Calculated properties

crystal  system  method  remark  result
an O vacancy in amorphous Ga-Zn oxide (Ga:Zn = 2:1)  168-atom sample no. 1  DD-PBE0 + transition-state theory with r2SCAN prefactors  a learned potential made the glass; not checked against measurements  log10 of the effective defect diffusivity in cm²/s at 100 °C, Fermi level at the conduction band minimum, including trapping at charge 0 -47.8; log10 of the effective defect diffusivity in cm²/s at 200 °C, Fermi level at the conduction band minimum, including trapping at charge 0 -37.8; log10 of the effective defect diffusivity in cm²/s at 300 °C, Fermi level at the conduction band minimum, including trapping at charge 0 -31.3; log10 of the effective defect diffusivity in cm²/s at 400 °C, Fermi level at the conduction band minimum, including trapping at charge 0 -26.7
H_i in a-In-Zn-O (In:Zn = 2:1)  168-atom model no. 7  DD-PBE0 + transition-state theory with r2SCAN prefactors  a learned potential made the glass; the activation energy is too high, to judge by measurements  log10 diffusion coefficient (cm²/s) of the defect with charge +1 at T = 100 °C -18.1; log10 diffusion coefficient (cm²/s) of the defect with charge +1 at T = 200 °C -14.7; log10 diffusion coefficient (cm²/s) of the defect with charge +1 at T = 300 °C -12.4; log10 diffusion coefficient (cm²/s) of the defect with charge +1 at T = 400 °C -10.8
oxygen vacancy (V_O) in amorphous indium gallium zinc oxide with In:Ga:Zn = 1:4:1  mean over samples  HSE06 + transition-state theory with r2SCAN prefactors  a learned potential made the glass; not checked against measurements  log10 diffusion coefficient (cm²/s) of the defect with charge +2 at T = 100 °C -21.7; log10 diffusion coefficient (cm²/s) of the defect with charge +2 at T = 200 °C -17.5; log10 diffusion coefficient (cm²/s) of the defect with charge +2 at T = 300 °C -14.7; log10 diffusion coefficient (cm²/s) of the defect with charge +2 at T = 400 °C -12.8
H_i in a-In-Zn-O (In:Zn = 1:3)  153-atom model no. 2  HSE06 + transition-state theory with r2SCAN prefactors  a learned potential made the glass; the activation energy is too high, to judge by measurements  log10 diffusion coefficient (cm²/s) of the defect with charge +1 at T = 100 °C -20.9; log10 diffusion coefficient (cm²/s) of the defect with charge +1 at T = 200 °C -16.5; log10 diffusion coefficient (cm²/s) of the defect with charge +1 at T = 300 °C -13.7; log10 diffusion coefficient (cm²/s) of the defect with charge +1 at T = 400 °C -11.7
V_O in amorphous Ga-Zn-O (Ga:Zn = 1:2 at. ratio)  mean over samples  r2SCAN + transition-state theory  a learned potential made the glass; not checked against measurements  log10 of the effective defect diffusivity in cm²/s at 100 °C, Fermi level at the conduction band minimum, including trapping at charge 0 -21.4; log10 of the effective defect diffusivity in cm²/s at 200 °C, Fermi level at the conduction band minimum, including trapping at charge 0 -17.0; log10 of the effective defect diffusivity in cm²/s at 300 °C, Fermi level at the conduction band minimum, including trapping at charge 0 -14.2; log10 of the effective defect diffusivity in cm²/s at 400 °C, Fermi level at the conduction band minimum, including trapping at charge 0 -12.2
oxygen vacancy (V_O) in amorphous indium gallium zinc oxide with In:Ga:Zn = 2:1:3  162-atom model no. 7  DD-PBE0 + transition-state theory with r2SCAN prefactors  a learned potential made the glass; not checked against measurements  log10 of the effective defect diffusivity in cm²/s at 100 °C, Fermi level at the conduction band minimum, including trapping at charge 0 -22.7; log10 of the effective defect diffusivity in cm²/s at 200 °C, Fermi level at the conduction band minimum, including trapping at charge 0 -17.9; log10 of the effective defect diffusivity in cm²/s at 300 °C, Fermi level at the conduction band minimum, including trapping at charge 0 -14.8; log10 of the effective defect diffusivity in cm²/s at 400 °C, Fermi level at the conduction band minimum, including trapping at charge 0 -12.6
interstitial hydrogen in amorphous indium gallium zinc oxide (In:Ga:Zn = 4:2:3)  168-atom model no. 5  HISS + transition-state theory with r2SCAN prefactors  a learned potential made the glass; the activation energy is too high, to judge by measurements; the highest saddle's energy is only estimated  log10 diffusion coefficient (cm²/s) of the defect with charge +1 at T = 100 °C -20.8; log10 diffusion coefficient (cm²/s) of the defect with charge +1 at T = 200 °C -16.5; log10 diffusion coefficient (cm²/s) of the defect with charge +1 at T = 300 °C -13.6; log10 diffusion coefficient (cm²/s) of the defect with charge +1 at T = 400 °C -11.6
oxygen vacancy (V_O) in amorphous indium gallium zinc oxide with In:Ga:Zn = 3:1:2  168-atom model no. 4  DD-PBE0 + transition-state theory with r2SCAN prefactors  a learned potential made the glass; not checked against measurements; corrected for the glass's own relaxation  log10 of the effective defect diffusivity in cm²/s at 100 °C, Fermi level at the conduction band minimum, including trapping at charge 0 -26.0; log10 of the effective defect diffusivity in cm²/s at 200 °C, Fermi level at the conduction band minimum, including trapping at charge 0 -20.6; log10 of the effective defect diffusivity in cm²/s at 300 °C, Fermi level at the conduction band minimum, including trapping at charge 0 -17.1; log10 of the effective defect diffusivity in cm²/s at 400 °C, Fermi level at the conduction band minimum, including trapping at charge 0 -14.7
oxygen vacancy (V_O) in amorphous indium gallium zinc oxide with In:Ga:Zn = 2:1:2  mean over samples  r2SCAN + transition-state theory  a learned potential made the glass; not checked against measurements  log10 of the effective defect diffusivity in cm²/s at 100 °C, Fermi level at the conduction band minimum, including trapping at charge 0 -20.6; log10 of the effective defect diffusivity in cm²/s at 200 °C, Fermi level at the conduction band minimum, including trapping at charge 0 -16.7; log10 of the effective defect diffusivity in cm²/s at 300 °C, Fermi level at the conduction band minimum, including trapping at charge 0 -14.1; log10 of the effective defect diffusivity in cm²/s at 400 °C, Fermi level at the conduction band minimum, including trapping at charge 0 -12.3
interstitial H in amorphous In-Zn oxide (In:Zn = 5:1)  174-atom sample no. 2  DD-PBE0 + transition-state theory with r2SCAN prefactors  a learned potential made the glass; the activation energy is too high, to judge by measurements  log10 diffusion coefficient (cm²/s) of the defect with charge +1 at T = 100 °C -15.5; log10 diffusion coefficient (cm²/s) of the defect with charge +1 at T = 200 °C -12.5; log10 diffusion coefficient (cm²/s) of the defect with charge +1 at T = 300 °C -10.6; log10 diffusion coefficient (cm²/s) of the defect with charge +1 at T = 400 °C -9.2
missing oxygen atom in a low-density amorphous InGaZnO4 network of 5.53 g/cm³  168-atom model no. 2  DD-PBE0 + transition-state theory with r2SCAN prefactors  a learned potential made the glass; not checked against measurements  log10 of the effective defect diffusivity in cm²/s at 100 °C, Fermi level at the conduction band minimum, including trapping at charge 0 -31.8; log10 of the effective defect diffusivity in cm²/s at 200 °C, Fermi level at the conduction band minimum, including trapping at charge 0 -25.1; log10 of the effective defect diffusivity in cm²/s at 300 °C, Fermi level at the conduction band minimum, including trapping at charge 0 -20.7; log10 of the effective defect diffusivity in cm²/s at 400 °C, Fermi level at the conduction band minimum, including trapping at charge 0 -17.7
oxygen vacancy (V_O) in amorphous indium gallium zinc oxide with In:Ga:Zn = 1:3:6  154-atom model no. 8  HISS + transition-state theory with r2SCAN prefactors  a learned potential made the glass; not checked against measurements  log10 diffusion coefficient (cm²/s) of the defect with charge +2 at T = 100 °C -16.9; log10 diffusion coefficient (cm²/s) of the defect with charge +2 at T = 200 °C -13.6; log10 diffusion coefficient (cm²/s) of the defect with charge +2 at T = 300 °C -11.5; log10 diffusion coefficient (cm²/s) of the defect with charge +2 at T = 400 °C -10.0
an O vacancy in amorphous In-Ga-Zn oxide (In:Ga:Zn = 1:2:1)  171-atom sample no. 7  HISS + transition-state theory with r2SCAN prefactors  a learned potential made the glass; not checked against measurements  log10 diffusion coefficient (cm²/s) of the defect with charge +2 at T = 100 °C -28.7; log10 diffusion coefficient (cm²/s) of the defect with charge +2 at T = 200 °C -22.8; log10 diffusion coefficient (cm²/s) of the defect with charge +2 at T = 300 °C -18.9; log10 diffusion coefficient (cm²/s) of the defect with charge +2 at T = 400 °C -16.2
V_O in amorphous In-Zn-O (In:Zn = 1:1 at. ratio)  162-atom model no. 6  HSE06 + transition-state theory with r2SCAN prefactors  a learned potential made the glass; not checked against measurements  log10 diffusion coefficient (cm²/s) of the defect with charge +2 at T = 100 °C -18.6; log10 diffusion coefficient (cm²/s) of the defect with charge +2 at T = 200 °C -15.2; log10 diffusion coefficient (cm²/s) of the defect with charge +2 at T = 300 °C -13.0; log10 diffusion coefficient (cm²/s) of the defect with charge +2 at T = 400 °C -11.5
V_O in amorphous Ga-Zn-O (Ga:Zn = 1:1 at. ratio)  162-atom model no. 5  DD-PBE0 + transition-state theory with r2SCAN prefactors  a learned potential made the glass; not checked against measurements; the highest saddle's energy is only estimated; a lower path may be missing  log10 of the effective defect diffusivity in cm²/s at 100 °C, Fermi level at the conduction band minimum, including trapping at charge 0 -41.1; log10 of the effective defect diffusivity in cm²/s at 200 °C, Fermi level at the conduction band minimum, including trapping at charge 0 -32.4; log10 of the effective defect diffusivity in cm²/s at 300 °C, Fermi level at the conduction band minimum, including trapping at charge 0 -26.8; log10 of the effective defect diffusivity in cm²/s at 400 °C, Fermi level at the conduction band minimum, including trapping at charge 0 -23.0
oxygen vacancy (V_O) in amorphous indium gallium zinc oxide with In:Ga:Zn = 2:3:1  174-atom model no. 5  DD-PBE0 + transition-state theory with r2SCAN prefactors  a learned potential made the glass; not checked against measurements  log10 of the effective defect diffusivity in cm²/s at 100 °C, Fermi level at the conduction band minimum, including trapping at charge 0 -23.5; log10 of the effective defect diffusivity in cm²/s at 200 °C, Fermi level at the conduction band minimum, including trapping at charge 0 -18.8; log10 of the effective defect diffusivity in cm²/s at 300 °C, Fermi level at the conduction band minimum, including trapping at charge 0 -15.7; log10 of the effective defect diffusivity in cm²/s at 400 °C, Fermi level at the conduction band minimum, including trapping at charge 0 -13.6
V_O in amorphous Ga-Zn-O (Ga:Zn = 5:1 at. ratio)  174-atom model no. 2  HISS + transition-state theory with r2SCAN prefactors  a learned potential made the glass; not checked against measurements  log10 diffusion coefficient (cm²/s) of the defect with charge +2 at T = 100 °C -27.9; log10 diffusion coefficient (cm²/s) of the defect with charge +2 at T = 200 °C -22.1; log10 diffusion coefficient (cm²/s) of the defect with charge +2 at T = 300 °C -18.2; log10 diffusion coefficient (cm²/s) of the defect with charge +2 at T = 400 °C -15.5
oxygen vacancy (V_O) in amorphous indium gallium zinc oxide with In:Ga:Zn = 10:1:1  177-atom model no. 3  HSE06 (relaxed in HSE06) + transition-state theory with r2SCAN prefactors  a learned potential made the glass; not checked against measurements; corrected for the glass's own relaxation  log10 diffusion coefficient (cm²/s) of the defect with charge +2 at T = 100 °C -19.6; log10 diffusion coefficient (cm²/s) of the defect with charge +2 at T = 200 °C -15.6; log10 diffusion coefficient (cm²/s) of the defect with charge +2 at T = 300 °C -13.1; log10 diffusion coefficient (cm²/s) of the defect with charge +2 at T = 400 °C -11.3
H_i in a-In-Ga-O (In:Ga = 1:2)  180-atom model no. 6  DD-PBE0 + transition-state theory with r2SCAN prefactors  a learned potential made the glass; the activation energy is too high, to judge by measurements  log10 diffusion coefficient (cm²/s) of the defect with charge +1 at T = 100 °C -17.6; log10 diffusion coefficient (cm²/s) of the defect with charge +1 at T = 200 °C -14.2; log10 diffusion coefficient (cm²/s) of the defect with charge +1 at T = 300 °C -11.9; log10 diffusion coefficient (cm²/s) of the defect with charge +1 at T = 400 °C -10.4
V_O in amorphous In-Ga-O (In:Ga = 3:1 at. ratio)  180-atom model no. 2  r2SCAN + transition-state theory  a learned potential made the glass; not checked against measurements  log10 diffusion coefficient (cm²/s) of the defect with charge +2 at T = 100 °C -21.5; log10 diffusion coefficient (cm²/s) of the defect with charge +2 at T = 200 °C -17.3; log10 diffusion coefficient (cm²/s) of the defect with charge +2 at T = 300 °C -14.6; log10 diffusion coefficient (cm²/s) of the defect with charge +2 at T = 400 °C -12.6
interstitial hydrogen in amorphous indium gallium zinc oxide (In:Ga:Zn = 2:1:1)  171-atom model no. 3  HSE06 (relaxed in HSE06) + transition-state theory with r2SCAN prefactors  a learned potential made the glass; the activation energy is too high, to judge by measurements  log10 diffusion coefficient (cm²/s) of the defect with charge +1 at T = 100 °C -19.7; log10 diffusion coefficient (cm²/s) of the defect with charge +1 at T = 200 °C -15.5; log10 diffusion coefficient (cm²/s) of the defect with charge +1 at T = 300 °C -12.8; log10 diffusion coefficient (cm²/s) of the defect with charge +1 at T = 400 °C -11.0
interstitial hydrogen in amorphous indium gallium zinc oxide (In:Ga:Zn = 1:1:4)  156-atom model no. 4  HISS + transition-state theory with r2SCAN prefactors  a learned potential made the glass; the activation energy is too high, to judge by measurements  log10 diffusion coefficient (cm²/s) of the defect with charge +1 at T = 100 °C -18.2; log10 diffusion coefficient (cm²/s) of the defect with charge +1 at T = 200 °C -14.5; log10 diffusion coefficient (cm²/s) of the defect with charge +1 at T = 300 °C -12.1; log10 diffusion coefficient (cm²/s) of the defect with charge +1 at T = 400 °C -10.4
oxygen vacancy (V_O) in amorphous indium gallium zinc oxide with In:Ga:Zn = 4:1:1  174-atom model no. 6  HSE06 (relaxed in HSE06) + transition-state theory with r2SCAN prefactors  a learned potential made the glass; not checked against measurements; the highest saddle's energy is only estimated  log10 diffusion coefficient (cm²/s) of the defect with charge +2 at T = 100 °C -13.9; log10 diffusion coefficient (cm²/s) of the defect with charge +2 at T = 200 °C -11.2; log10 diffusion coefficient (cm²/s) of the defect with charge +2 at T = 300 °C -9.5; log10 diffusion coefficient (cm²/s) of the defect with charge +2 at T = 400 °C -8.4
a-Ga2O3 with interstitial H  180-atom model no. 3  HSE06 + transition-state theory with r2SCAN prefactors  a learned potential made the glass; the activation energy is too high, to judge by measurements  log10 diffusion coefficient (cm²/s) of the defect with charge +1 at T = 100 °C -18.1; log10 diffusion coefficient (cm²/s) of the defect with charge +1 at T = 200 °C -14.6; log10 diffusion coefficient (cm²/s) of the defect with charge +1 at T = 300 °C -12.2; log10 diffusion coefficient (cm²/s) of the defect with charge +1 at T = 400 °C -10.6